Simulation summary

a freestanding (110)-oriented cubic Fm-3m ZrO2 thin film with a thickness of 8 cation layers (with 2 H2O taken up on each face per 36 Å² cell) was studied in r²SCAN+rVV10 (remark: not checked against measurements; the film left that phase as it relaxed, and what it became depends on the search), where its interlayer spacing between cation layers 1 and 2 (numbered from the surface, averaged over both faces) equals 1.530 Å, its interlayer spacing between cation layers 2 and 3 (numbered from the surface, averaged over both faces) equals 2.099 Å, its interlayer spacing between cation layers 3 and 4 (numbered from the surface, averaged over both faces) equals 1.613 Å and its interlayer spacing between cation layers 4 and 5 (numbered from the surface, averaged over both faces) equals 2.063 Å.
a freestanding HfO2 membrane with (111) faces and 6 cation layers, derived from the monoclinic P21/c polymorph (bare) was studied in r²SCAN+rVV10 (remark: not checked against measurements), where its interlayer spacing between cation layers 1 and 2 (numbered from the surface, averaged over both faces) equals 2.803 Å, its interlayer spacing between cation layers 2 and 3 (numbered from the surface, averaged over both faces) equals 2.814 Å and its interlayer spacing between cation layers 3 and 4 (numbered from the surface, averaged over both faces) equals 2.814 Å.
an unsupported (100) nanosheet comprising 6 cationic layers of orthorhombic Pca21-Hf0.5Zr0.5O2 (polar axis c, Hf and Zr in alternate planes, at -3% biaxial strain, bare) was studied in r²SCAN+rVV10 (remark: not checked against measurements), where its distance between cation planes 1 and 2, counting from the positively polarised side equals 2.723 Å, its distance between cation planes 2 and 3, counting from the positively polarised side equals 2.701 Å, its distance between cation planes 3 and 4, counting from the positively polarised side equals 2.693 Å, its distance between cation planes 4 and 5, counting from the positively polarised side equals 2.702 Å and its distance between cation planes 5 and 6, counting from the positively polarised side equals 2.735 Å.